Computed values

Task: estimate the DFT-PBEsol result for the gadolinium cobalt telluride Gd$_6$CoTe$_2$ (No. 189) (-1% strain applied along the [0001] axis).
Answer: volume 25.7 Å³ per atom